First-principles data

1. Ge3Si2Sn [P3m1, #156], ε_[0001] = +1%, uniaxial: DFT-PBEsol mean transverse strain -0.193 %
2. NaMgAs (sodium magnesium arsenide) [P4/nmm, #129], ε_[001] = +0.75%, uniaxial: DFT-PBE mean transverse strain -0.171 %
3. 21R-CSi, ε_[0001] = +0.5%, uniaxial: DFT-PBEsol mean transverse strain -0.046 %
4. LaYAl2O6 (lanthanum yttrium aluminum oxide) [R32, #155], ε_[0001] = -1.6%, uniaxial: DFT-PBE mean transverse strain 0.288 %
5. ordered ZnS0.5Te0.5 [R3m, #160], ε_[0001] = +1.5%, uniaxial: DFT-PBE mean transverse strain -0.349 %
6. ErSi2 (erbium silicide) [P6/mmm, #191], ε_[0001] = -2%, uniaxial: DFT-PBEsol mean transverse strain 0.722 %
7. BiCl2PrTe2 [P4mm, #99], ε_[110] = -0.5%, uniaxial: PBE+D3(BJ) (remark: doubtful: the cells may be in different spin or electronic states, so their differences needn't come from the stated change) mean transverse strain 0.064 %
8. Co3GeSi2Ti3 [P-6, #174], ε_[1-100] = -1.2%, uniaxial: DFT (LDA) mean transverse strain 0.365 %
9. Ba2TiSnO6 (barium titanium tin oxide) [P4/mmm, #123], ε_[001] = -1%, uniaxial: DFT (r2SCAN) mean transverse strain 0.255 %
10. ordered Mg0.5Cd0.25Zn0.25O [P4/mmm, #123], ε_[110] = +1%, uniaxial: DFT-PBE mean transverse strain -0.267 %
11. CHfN4Zr4 [R-3m, #166], ε_[0001] = +3%, uniaxial: DFT (LDA) mean transverse strain -0.830 %
12. Pb3LaTa3O12 [R3m], +1% uniaxial strain along [0001]: DFT-PBEsol mean transverse strain -0.253 %